H2O adsorbed on a full inhibitor layer of benzotriazole (bound by benzotriazole + OH* → C6H4N3* + H2O; 2.1 per nm²) on a-SiO2 (4.1 OH/nm²) (at a gas pressure of 10 Pa, in a 1.45 nm² simulation cell) was studied in transition-state theory on r2SCAN+rVV10 (remark: this method missed its lab check on layers' densities and losses; one patch of a glass that a learned potential made; the slab has a lower form), where its log10 of the equilibrium site occupancy (fraction of sites) by the intact molecule at 250 °C, neglecting reactions equals -5.9. A free-standing 0.67 nm thick (111) film of Ir in Fm-3m (3 atomic layers, with 7.8 Cl atoms/nm² adsorbed in an ordered layer on the top face) was studied in PBEsol on rescaled r2SCAN geometries (remark: not checked against measurements; the adsorbed atoms are so close that they probably repel and overlap), where its chlorine adsorption energy ΔE_ads per adatom (referenced to ½ Cl2, negative if favorable, without zero-point correction) equals -1.27 eV.